DFT results

compound	symmetry	functional	average DOS within approximately ±0.2 eV of the Fermi level [states/eV per atom]
Ge$_{2}$SiC	P-4m2	PBEsol	0.069